SrBi2O4 (space group C2/m), +1% uniaxial strain along [001] by rVV10 → total energy per atom referenced to zero strain 0.163 meV atom⁻¹, σ (uniaxial, tension positive) 0.279 GPa
Hg3As2I2 (space group C2/m), at 3 GPa by HSE06+D3(BJ) → theoretical band gap 0.23 eV